DFT results

Within r²SCAN, BaCuZnGa (R3m) is found to have a density of 5.934 g/cm³, a mean distance to the nearest neighbour of 2.704 Å, a lattice constant a of 4.310 Å, a lattice constant c of 17.53 Å and a mean distance from the Ga site to its 6 nearest neighbours of 2.531 Å.